First-principles data

compound	symmetry	functional	V 3d PDOS per atom integrated over occupied states	band center ε_3d − E_VBM of occupied V states [eV]	F 2p PDOS per atom integrated over occupied states	band center ε_2p − E_VBM of occupied F states [eV]
Tl2NiVF6	Fm-3m	r2SCAN+U	3.4	-0.66	5.7	-5.83